crystal & symmetry & theory & formation enthalpy [eV per atom] \\
\hline
BaOSe2Si & P21, No. 4 & GGA-PBE & -1.80 \\